First-principles data

LiBiZr2O6 (P4/mmm) was studied in SevenNet-0 (machine-learned potential), where its formation energy equals -2.41 eV per atom.
A 2D form of MoHfTe4 (on the lattice of TiMoTe4) was studied in LDA (VWN) (remark: doubtful), where its density of states within about 0.2 eV of the Fermi level equals 0.478 states/eV per atom.
sinoite (Si2N2O) (-1% biaxial strain in the (001) plane) was studied in PET-OMat-S (machine-learned potential), where its energy relative to the unstrained cell equals 2.536 meV/atom and its mean in-plane stress, positive in tension equals -3.038 GPa.
Within PBE+D3(BJ), hexagonal WSeS (P-6m2) (-0.75% uniaxial strain along [11-20]) (remark: doubtful) is found to have a mean electron effective mass of 0.55 electron masses.